First-principles data

* (11-20)-oriented ordered LiTa0.5Nb0.5O3 surface (R-3), 7.8 Å film: HSE06@PBE EA 3.50 eV
* Pb2SnCd2S5 (R3m), (11-20) surface, 4.0 Å film: DFT (PBEsol) γ_surf 0.23 J/m²
* (11-20)-oriented BaCd2SbBi surface (P3m1), 9.9 Å film: DFT (PBE) EA 3.29 eV
* RbAgIn2Br8 (P-1): DFT (PBEsol) (remark: doubtful: the cell and its end members may not have kept one structure) energy relative to the composition-weighted average of RbInBr4 and AgInBr4 in their P21/c forms 10.17 meV atom⁻¹
* Hg3MgSO3 (P3m1): PW91 (remark: doubtful: it includes the strain energy of another functional's geometry) energy relative to the composition-weighted average of MgHg3O4 and MgHg3S4 in their P3m1 forms 124.0 meV atom⁻¹
* CdPbSe2 (Pmn21): PET-OMat-S (machine-learned potential) formation energy -0.49 eV atom⁻¹
* (100)-oriented CoRuGeSi surface (P21), 13.9 Å film: DFT (PBEsol) net magnetization 0.07 μB per atom
* (001)-oriented Pt2Mo-type Ni2Mo surface, 15.2 Å film: DFT (PBEsol) density of states within about 0.2 eV of the Fermi energy 0.964 states/eV per atom
* In3AlS6 (R3), Hg substituting for In (site 1 of 3), 1 in 9: PBE+D3 (remark: doubtful: the moment doesn't fit the electron count, so bands are partly filled on this k-mesh) calculated maximum bandgap in the neighbourhood of the Fermi energy 0.750 eV, calculated HOMO-LUMO gap 0.000 eV
* MoS2, iodine replacing sulfur in a sheet, 7.14% I: DFT-LDA (remark: doubtful: the moment doesn't fit the electron count, so bands are partly filled on this k-mesh) net spin magnetisation per cell 0.850 μB, highest spin moment of any atom 0.166 μB
* Tl2SiF6 (Fm-3m): AM05 calculated maximum bandgap in the neighbourhood of the Fermi energy 4.929 eV, calculated HOMO-LUMO gap 4.929 eV
* CoRuSi (P-62m), nickel replacing ruthenium, 16.7% Ni: revPBE density of states within about 0.4 eV of the Fermi energy 1.038 states/eV per atom, spin polarisation in the vicinity of the Fermi level -23.99 %, net spin magnetisation per cell 7.283 μB, highest spin moment of any atom 1.119 μB
* BeZnO2 (Cm): DFT (PBE) mean electronic dielectric constant ε∞ 3.806, mean long-wavelength refractive index 1.951
* ordered Al2Hf0.5Ti0.5O5 (Amm2), nitrogen replacing oxygen (next to 2 Al and 2 Hf), 5% N: B3LYP calculated maximum bandgap in the neighbourhood of the Fermi energy 2.579 eV, calculated HOMO-LUMO gap 2.091 eV, net spin magnetisation per cell 1 μB, highest spin moment of any atom 0.534 μB
* ZnSnSe2 (R3m), freestanding sheet, 3 layers: PBE+D3(BJ) (remark: doubtful) EA 4.00 eV
* KAu4In6 (P-6m2), Cd substituting for In (4-fold site), 16.7% Cd: WC density of states within about 0.4 eV of the Fermi energy 0.333 states/eV per atom